AgHg2GaS4 (I-42m, no. 121); r²SCAN; hole eff. mass (directional harmonic avg.) 0.282 m₀; G_Hill 17.13 GPa; isotropic Young's modulus in the Voigt–Reuss–Hill (VRH) scheme 47.10 GPa; stiffness matrix element C11 77.84 GPa; stiffness matrix element C12 56.82 GPa; stiffness matrix element C13 55.91 GPa
Ga2SnI6 (R3, no. 146); HISS (remark: doubtful); CBM effective mass 0.52 m₀
TaW6Mo (P4/mmm), Nb substituting for Ta, 1 in 4; HSE (remark: doubtful: it includes the strain energy of another functional's geometry); substitutional energy 0.12 eV
K8Na3Tl13 (R-3m, no. 166), neutral sodium antisite on the thallium site (NaTl) (next to 4 K, 2 Na and 6 Tl), 24-atom simulation cell; WC; near-Fermi-level density of states (DOS, window half-width ≈ 0.4 eV) 0.419 states/eV per atom